With DD-PBE0 on HSE06 geometries, we obtain for the Mn_Ga–Li_i pair in GaN (charge +1, spin 2, about C1 symmetry, nucleus: Ga with 4 N at 1.94 to 1.96 Å, 3.14 Å from the atom with the most spin) (remark: the isotropic part lacks core polarization) an A_iso(⁶⁹Ga) of 14.3 MHz and a ⁶⁹Ga anisotropic hyperfine parameter b (A∥ = a + 2b) of 1.04 MHz. With hybrid DFT (HSE06), we obtain for Be_Ga in β-Ga2O3 [C2/m, #12] (charge +1, spin 1, on the Ga site with 4 O at a mean 1.84 Å, about C1 symmetry, nucleus: Ga with 4 O at 1.81 to 1.93 Å, 3.37 Å from the atom with the most spin) (remark: a lower, rearranged state exists; the isotropic part lacks core polarization) an A_iso(⁶⁹Ga) of -33.2 MHz and a ⁶⁹Ga anisotropic hyperfine parameter b (A∥ = a + 2b) of -0.55 MHz.